crystal	space group	system	functional	remark	result
BN	F-43m	N on B's site, net spin 0 μB at charge 0 and 1 μB at charge -1	DFT-r2SCAN	-	mass-weighted atomic displacement between the relaxed 0 and -1 charge states 1.87 amu^½ Å; ΔR_max between charge states 0 and -1 0.32 Å
low quartz (SiO2)	-	S_O–Zr_Si complex, overall spin moment 0 μB when the defect charge is 0, 1 μB when it is -1	DFT-HSE06	-	mass-weighted atomic displacement between the relaxed 0 and -1 charge states 4.58 amu^½ Å; ΔR_max between charge states 0 and -1 0.37 Å
alpha-Al2O3	-	Ag_i center, μ_tot(q = 0) = 1 μB, μ_tot(q = -1) = 0 μB, q = 0 in a metastable atomic configuration	HISS	one charge is never the lowest (negative U)	mass-weighted atomic displacement between the relaxed 0 and -1 charge states 4.24 amu^½ Å; ΔR_max between charge states 0 and -1 0.59 Å
arsenic vacancy near the Al2O3/In0.5Ga0.5As(110) interface	-	interface 2, lower (110) surface of In0.5Ga0.5As adjoining Al2O3: site 9.1 Å within In0.5Ga0.5As, bonded to 2 Ga + 2 In	DFT-HSE06	one site in one model; one charge is only metastable; this method missed its lab check; includes rebonding	ΔQ between the relaxed geometries of charge states +1 and -1 20.9 amu^½ Å